Calculated properties

Within rev-vdW-DF2, in-plane Se_S + V_S pair in a suspended 2H-MoS2 monolayer is found to have a favoured charge state q for EF in the middle of the gap of 0.00 e.
Within r2SCAN+rVV10, Ru-for-N substitution in a suspended h-BN monolayer is found to have a favoured charge state q for EF in the middle of the gap of 0.00 e.
Within dielectric-dependent range-separated hybrid r2SCAN, an adatom of H on free-standing monolayer ZrNCl (β) is found to have a favoured charge state q for EF in the middle of the gap of 1 e, a maximum stable defect charge q_max of 1 e and a lower limit of the stable charge-state range of -1 e.
isolated Cl adatom on an unsupported GaTe monolayer was studied in r2SCAN+rVV10, where its favoured charge state q for EF in the middle of the gap equals -1 e.